Formula	System	Functional	Remark	C_Q (e²qQ/h) of ⁶⁷Zn [MHz]
amorphous InGaZnO4 of low density (4.75 g/cm³)	Zn atom (bonded to 3 O at 1.91 to 1.95 Å), defect-free, quenched sample 8	r2SCAN with semicore states	such values missed their lab check; a learned potential made the glass	47.8